Computed values

1. Cu2 Ir1 Mg3 [P$\bar{3}$m1, trigonal], Fe atom occupying a Cu lattice site (Fe$_{\mathrm{Cu}}$) (site 3 of 3), 1-in-12 replacement: LDA (remark: doubtful: it includes the strain energy of another functional's geometry) energy of substitution 1.29 eV
2. Cd2 Ge1 P4 Pb1 [I$\bar{4}$, tetragonal]: PBEsol aggregate shear-wave velocity V$_{S}$ 2.381 km/s, θ$_{D}$^el 273.6 K